compound; symmetry; case; theory; remark; result
AgCuAl2Te4; I-42m; F on Te's site; r²SCAN+rVV10 with HSE06 band edges; -; "E_ZPL (hole capture, initial charge 0) 1.03 eV; reorganisation energy λ for hole capture by a centre of charge 0 0.29 eV; average vibrational quantum for hole capture by a center of charge 0 17 meV; lower limit of the Huang-Rhys parameter for hole capture at q = 0 17.0; classical barrier for nonradiative hole capture in charge state 0 0.46 eV; Eem (radiative h⁺ capture, initial charge 0) 0.73 eV"
Ge₃Ni₂O₈; No. 12; (001) face, outermost layer half a layer of Ge, subsurface O, from the bulk band edges; r²SCAN+U; -; conduction band minimum below the vacuum level 3.74 eV
Pt₃In₀.₂₅Mn₀.₇₅; No. 221; substitutionally disordered alloy; DFT-r2SCAN; -; "average sphere-integrated spin moment magnitude per Pt atom 0.17 Bohr magnetons; average sphere-integrated spin moment magnitude per Mn atom 4.08 Bohr magnetons"
Rh2O3(II)-type aluminium oxide; -; O-site vacancy, 4c position, (x, y, z) = (0, 0.95, 0.25), growth chemical potentials minimizing the defect's E_form; r²SCAN with HSE06 band edges; further charges may be stable; "defect formation energy at the valence band maximum (q = +2) -6.68 eV; defect formation energy at the valence band maximum (q = +1) -2.55 eV; defect formation energy at the valence band maximum (q = 0) 1.86 eV"
orthorhombic O₅TiY₂; -; N substitutional on O, Wyckoff position 4c at (0.27, 0.25, 0.38); r²SCAN with HSE06 band edges; further charges may be stable; PL band width W(300 K) for electron capture by the 0 state 0.73 eV
Pb(OH)Cl; C2/m; O vacancy, in the growth that favours it most; r²SCAN+rVV10 with HSE06 band edges; further charges may be stable; formation energy (EF = Eg/2) 1.72 eV
Ag₂BaF₂SrTe₂; No. 99; O substitutional on F; DD-RSH-CAM; -; "(0/−) thermodynamic transition level above the valence band edge 0.07 eV; (0/−) thermodynamic transition level below the conduction band edge 2.80 eV"
Fe₂ILa₂; No. 194; (10-13) face, outermost layer I, subsurface LaFe; r²SCAN+rVV10; -; out-of-plane displacement of outer iodine atoms (positive away from the slab centre) 0.05 angstrom
BaZrN2; P4/nmm; C on N's site, site 2a at 0.75 0.25 0, in the growth that favours it most; r²SCAN with HSE06 band edges; -; formation energy (EF = Eg/2) 1.69 eV
C₇Y₄; No. 14; C-site vacancy, on the 4e position, fractional coordinates 0.21, 0.12, 0.95; r²SCAN with HSE06 band edges; further charges may be stable; "zero-phonon line energy E_ZPL for capture of an electron by the defect with charge +3 0.87 eV; relaxation energy E_rel (electron capture, initial charge +3) 0.29 eV; average phonon energy for electron capture in charge state +3 44 meV; lower-bound estimate of the Huang–Rhys parameter S for electron trapping in charge state +3 6.6; classical NMP barrier (e⁻ capture, initial charge state +3) 0.30 eV; peak emission energy Eem for electron capture at charge +3 (if radiative) 0.59 eV"
La₂N₆SrTa₂; No. 139; (001) face, outermost layer N, subsurface La; DFT-r2SCAN; -; E_surf 0.99 J m-2
Tl₂Cu(SeO₄)₂·6H₂O; No. 14; (010) face, outermost layer O, subsurface H, from the bulk band edges; DFT-HSE06; -; ionization potential 7.48 eV